With r2SCAN + spin-orbit coupling, we obtain for CsKN2O6 (space group C2/c, monoclinic) a valence-band spin-splitting energy of 0.00 meV, a coefficient α of the SOC-induced valence-band spin splitting of 0.00 eV Å, an energy separation of the spin-split conduction bands of 0.00 meV and a spin-splitting strength α in the conduction band of 0.00 eV Å.
Calculations on SrY2F8 (space group C2) with r2SCAN + spin-orbit coupling yield a valence-band spin-splitting energy of 1 meV and an energy separation of the spin-split conduction bands of 0.00 meV.
With r2SCAN + spin-orbit coupling, we obtain for InNaOS (space group Pmc21, orthorhombic) a valence-band spin-splitting energy of 0.00 meV and an energy separation of the spin-split conduction bands of 0.00 meV.
Calculations on La3ONS2 (space group C2/m, monoclinic) with r2SCAN + spin-orbit coupling yield a valence-band spin-splitting energy of 0.00 meV, a coefficient α of the SOC-induced valence-band spin splitting of 0.00 eV Å, an energy separation of the spin-split conduction bands of 0.00 meV and a spin-splitting strength α in the conduction band of 0.00 eV Å.
With r2SCAN + spin-orbit coupling, we obtain for CoKC4O4 (space group C2/c, monoclinic) a valence-band spin-splitting energy of 0.00 meV, a coefficient α of the SOC-induced valence-band spin splitting of 0.00 eV Å, an energy separation of the spin-split conduction bands of 0.00 meV and a spin-splitting strength α in the conduction band of 0.00 eV Å.
Calculations on C8H12CdCl2N6O6 (space group P-1, triclinic) with r2SCAN + spin-orbit coupling yield a valence-band spin-splitting energy of 0.00 meV, a coefficient α of the SOC-induced valence-band spin splitting of 0.00 eV Å, an energy separation of the spin-split conduction bands of 0.00 meV and a spin-splitting strength α in the conduction band of 0.00 eV Å.
With r2SCAN + spin-orbit coupling, we obtain for Ba8SrSb6 (space group R-3) a valence-band spin-splitting energy of 0.00 meV, a coefficient α of the SOC-induced valence-band spin splitting of 0.00 eV Å, an energy separation of the spin-split conduction bands of 0.00 meV and a spin-splitting strength α in the conduction band of 0.00 eV Å.
Calculations on RhInLa2O6 (space group P21/c, monoclinic) with r2SCAN + spin-orbit coupling yield a valence-band spin-splitting energy of 0.00 meV, a coefficient α of the SOC-induced valence-band spin splitting of 0.00 eV Å, an energy separation of the spin-split conduction bands of 0.00 meV and a spin-splitting strength α in the conduction band of 0.00 eV Å.
With r2SCAN + spin-orbit coupling, we obtain for C12H16Cl2N2O (space group P-1) a valence-band spin-splitting energy of 0.00 meV, a coefficient α of the SOC-induced valence-band spin splitting of 0.00 eV Å, an energy separation of the spin-split conduction bands of 0.00 meV and a spin-splitting strength α in the conduction band of 0.00 eV Å.
Calculations on MgCsSbTe3 (space group Cmc21, orthorhombic) with r2SCAN + spin-orbit coupling yield a valence-band spin-splitting energy of 18 meV, an energy separation of the spin-split conduction bands of 14 meV and a spin-splitting strength α in the conduction band of 0.08 eV Å.
Calculations on Na2Si3P3 (space group C2/m, monoclinic) with r2SCAN + spin-orbit coupling yield a valence-band spin-splitting energy of 0.00 meV, a coefficient α of the SOC-induced valence-band spin splitting of 0.00 eV Å, an energy separation of the spin-split conduction bands of 0.00 meV and a spin-splitting strength α in the conduction band of 0.00 eV Å.
Calculations on PaCu2NaCl8 (space group P-1, triclinic) with r2SCAN + spin-orbit coupling yield a valence-band spin-splitting energy of 0.00 meV, a coefficient α of the SOC-induced valence-band spin splitting of 0.00 eV Å, an energy separation of the spin-split conduction bands of 0.00 meV and a spin-splitting strength α in the conduction band of 0.00 eV Å.
Calculations on InPbS2Cl (space group P21/m, monoclinic) with r2SCAN + spin-orbit coupling yield a valence-band spin-splitting energy of 0.00 meV, a coefficient α of the SOC-induced valence-band spin splitting of 0.00 eV Å, an energy separation of the spin-split conduction bands of 0.00 meV and a spin-splitting strength α in the conduction band of 0.00 eV Å.
With r2SCAN + spin-orbit coupling, we obtain for SnP2N4 (space group Cmm2, orthorhombic) a valence-band spin-splitting energy of 0.00 meV, an energy separation of the spin-split conduction bands of 0.00 meV and a spin-splitting strength α in the conduction band of 0.06 eV Å.
With r2SCAN + spin-orbit coupling, we obtain for Na3Tl(TeO3)2 (space group P-3) a valence-band spin-splitting energy of 0.00 meV, a coefficient α of the SOC-induced valence-band spin splitting of 0.00 eV Å, an energy separation of the spin-split conduction bands of 0.00 meV and a spin-splitting strength α in the conduction band of 0.00 eV Å.
Calculations on MgCa2Si2O7 (space group P21/c, monoclinic) with r2SCAN + spin-orbit coupling yield a valence-band spin-splitting energy of 0.00 meV, a coefficient α of the SOC-induced valence-band spin splitting of 0.00 eV Å, an energy separation of the spin-split conduction bands of 0.00 meV and a spin-splitting strength α in the conduction band of 0.00 eV Å.
With r2SCAN + spin-orbit coupling, we obtain for Li2NH (space group Pnma, orthorhombic) a valence-band spin-splitting energy of 0.00 meV, a coefficient α of the SOC-induced valence-band spin splitting of 0.00 eV Å, an energy separation of the spin-split conduction bands of 0.00 meV and a spin-splitting strength α in the conduction band of 0.00 eV Å.
With r2SCAN + spin-orbit coupling, we obtain for SnCaBa2Se4 (space group P2/m, monoclinic) a valence-band spin-splitting energy of 0.00 meV, a coefficient α of the SOC-induced valence-band spin splitting of 0.00 eV Å, an energy separation of the spin-split conduction bands of 0.00 meV and a spin-splitting strength α in the conduction band of 0.00 eV Å.
With r2SCAN + spin-orbit coupling, we obtain for BiTiTaO6 (space group P-31c) a valence-band spin-splitting energy of 0.00 meV, a coefficient α of the SOC-induced valence-band spin splitting of 0.00 eV Å, an energy separation of the spin-split conduction bands of 0.00 meV and a spin-splitting strength α in the conduction band of 0.00 eV Å.
Calculations on C14H12N4O5 (space group P-1, triclinic) with r2SCAN + spin-orbit coupling yield a valence-band spin-splitting energy of 0.00 meV, a coefficient α of the SOC-induced valence-band spin splitting of 0.00 eV Å, an energy separation of the spin-split conduction bands of 0.00 meV and a spin-splitting strength α in the conduction band of 0.00 eV Å.
With r2SCAN + spin-orbit coupling, we obtain for Na2K3I5 (space group Immm, orthorhombic) a valence-band spin-splitting energy of 0.00 meV, a coefficient α of the SOC-induced valence-band spin splitting of 0.00 eV Å, an energy separation of the spin-split conduction bands of 0.00 meV and a spin-splitting strength α in the conduction band of 0.00 eV Å.
With r2SCAN + spin-orbit coupling, we obtain for C9H8ClNO3 (space group P-1) a valence-band spin-splitting energy of 0.00 meV, a coefficient α of the SOC-induced valence-band spin splitting of 0.00 eV Å, an energy separation of the spin-split conduction bands of 0.00 meV and a spin-splitting strength α in the conduction band of 0.00 eV Å.
With r2SCAN + spin-orbit coupling, we obtain for WMgCa2O6 (space group C2/m, monoclinic) a valence-band spin-splitting energy of 0.00 meV, a coefficient α of the SOC-induced valence-band spin splitting of 0.00 eV Å, an energy separation of the spin-split conduction bands of 0.00 meV and a spin-splitting strength α in the conduction band of 0.00 eV Å.
Calculations on SnS (space group P-1) with r2SCAN + spin-orbit coupling yield a valence-band spin-splitting energy of 0.00 meV, a coefficient α of the SOC-induced valence-band spin splitting of 0.00 eV Å, an energy separation of the spin-split conduction bands of 0.00 meV and a spin-splitting strength α in the conduction band of 0.00 eV Å.
With r2SCAN + spin-orbit coupling, we obtain for HgPbK2F6 (space group P4mm, tetragonal) a valence-band spin-splitting energy of 0.00 meV, an energy separation of the spin-split conduction bands of 9 meV and a spin-splitting strength α in the conduction band of 0.22 eV Å.
Calculations on Tl2PaF7 (space group C2/c) with r2SCAN + spin-orbit coupling yield a valence-band spin-splitting energy of 0.00 meV, a coefficient α of the SOC-induced valence-band spin splitting of 0.00 eV Å, an energy separation of the spin-split conduction bands of 0.00 meV and a spin-splitting strength α in the conduction band of 0.00 eV Å.
Calculations on Cs3Ag(SeO4)2 (space group P-3m1) with r2SCAN + spin-orbit coupling yield a valence-band spin-splitting energy of 0.00 meV, a coefficient α of the SOC-induced valence-band spin splitting of 0.00 eV Å, an energy separation of the spin-split conduction bands of 0.00 meV and a spin-splitting strength α in the conduction band of 0.00 eV Å.
With r2SCAN + spin-orbit coupling, we obtain for C18H10Br2N2O4 (space group P21/c) a valence-band spin-splitting energy of 0.00 meV, a coefficient α of the SOC-induced valence-band spin splitting of 0.00 eV Å, an energy separation of the spin-split conduction bands of 0.00 meV and a spin-splitting strength α in the conduction band of 0.00 eV Å.
With r2SCAN + spin-orbit coupling, we obtain for C18H11ClN2S (space group P-1) a valence-band spin-splitting energy of 0.00 meV, a coefficient α of the SOC-induced valence-band spin splitting of 0.00 eV Å, an energy separation of the spin-split conduction bands of 0.00 meV and a spin-splitting strength α in the conduction band of 0.00 eV Å.
With r2SCAN + spin-orbit coupling, we obtain for LuPO4 (space group I41/a) a valence-band spin-splitting energy of 0.00 meV, a coefficient α of the SOC-induced valence-band spin splitting of 0.00 eV Å, an energy separation of the spin-split conduction bands of 0.00 meV and a spin-splitting strength α in the conduction band of 0.00 eV Å.
With r2SCAN + spin-orbit coupling, we obtain for Bi2AuAgRb4 (space group C2/m, monoclinic) a valence-band spin-splitting energy of 0.00 meV, a coefficient α of the SOC-induced valence-band spin splitting of 0.00 eV Å, an energy separation of the spin-split conduction bands of 0.00 meV and a spin-splitting strength α in the conduction band of 0.00 eV Å.
With r2SCAN + spin-orbit coupling, we obtain for Ga2TeSeS (space group Cc, monoclinic) a valence-band spin-splitting energy of 57 meV, a coefficient α of the SOC-induced valence-band spin splitting of 0.67 eV Å, an energy separation of the spin-split conduction bands of 15 meV and a spin-splitting strength α in the conduction band of 0.39 eV Å.